Computed values

Formula  Case  Theory  Remark  Adsorption energy (negative if bound) [eV]
hexafluorobutadiene adsorbed on α-cristobalite SiO2(101) with 2.4 OSiMe3 and 2.4 OH per nm²  coverage 0.61 per nm², intact  r2SCAN+rVV10  not checked against measurements; one of several forms of this termination; at best metastable, as a reacted form is lower in r2SCAN+rVV10  -0.52
[AlMe2(OiPr)]2 adsorbed on hydroxylated α-Al2O3(0001), with 15.3 bridging OH per nm²  molecular adsorption, coverage 0.73 nm⁻²  ωB97M-V//r2SCAN+rVV10  not checked against measurements  -0.99